Ti2W2CrMoCo10 in Imm2 by PBEsol => electronic density of states near the Fermi level (within about 0.4 eV) 1.075 states/eV per atom, electron spin polarization in an energy window around E_F 4.05 %, maximum spin magnetic moment on a single atom 1.395 Bohr magnetons, mixing enthalpy with respect to Amm2 TiWMoCo5 and Amm2 TiWCrCo5 -0.646 meV/atom
Sc2NbZn in P4/mmm, (110) facet, 6.5 Å film by rVV10 (remark: doubtful: it includes the strain energy of another functional's geometry) => γ_surf 1.45 J m⁻²